Simulation summary

| crystal | symmetry | system | method | remark | result |
|---|---|---|---|---|---|
| Ta3Rh | Pm-3n | - | r²SCAN | - | K$_{0}$ 238 GPa |
| Ti$_{2}$ZrNi$_{4}$Sb$_{4}$ | I$\bar{4}$2m | under +4.5% shear between [100] and [001] | r2SCAN+rVV10+SOC | - | calculated E$_{g}$ 0.72 eV |
| ordered Mg$_{1.5}$Hg$_{0.5}$MnS$_{3}$ | P3m1 | - | r2SCAN+rVV10 | not the ground state | direction-averaged hole mass m$_{h}$ (harmonic mean) 0.648 m_e; largest on-site spin moment 4.422 μB |
| tetragonal Co3Ru3MoTa | No. 99 | - | TM | - | volume 12.9 Å³/atom |
| ZrWIr$_{6}$ | P4/mmm | - | r²SCAN | - | N(E) within ~0.2 eV of E$_{F}$ 0.344 states/eV per atom |
| TlAsF6 | R-3 | - | HSE06 | - | formation energy -2.26 eV per atom |
| Ti$_{2}$ZrRh | P4/mmm | - | GGA-PBEsol | - | softest optical mode frequency at q = 0 (negative if unstable) 130.3 cm^-1 |
| PtPdAgGa | Cmm2 | - | PET-MAD-S 1.6 (machine-learned potential) | - | volume 15.3 Å³/atom |